Calculated properties

r²SCAN+rVV10 predicts that the reaction Hf(NMe2)4 → Hf(NMe2)3* + NMe2* (Hf(NMe2)4 = tetrakis(dimethylamido)hafnium) at a full inhibitor layer of (dimethylamino)trimethylsilane (bound by SiMe3(NMe2) + H* → SiC3H9* + C2H7N; 3.1 per nm²) on hydroxylated monoclinic HfO2(-111), with 2.3 terminal OH and 2.3 bridging OH per nm² (1.31 nm² cell) (remark: not checked against measurements; from a constrained structure, not a true saddle) has an E_TS − E(separated reactants) of 3.81 eV, an activation barrier relative to the adsorbed state of 4.47 eV and an increase in TS energy caused by the inhibitor, relative to the uninhibited surface, each at its best site of 6.09 eV.